First-principles data

Rb$_2$LiCuTe$_2$ (P-4m2) | DFT (PBE) | enthalpy of formation -0.78 eV atom⁻¹
Rb2PdTe2 (Immm) | DFT (PBE) | enthalpy of formation -0.81 eV atom⁻¹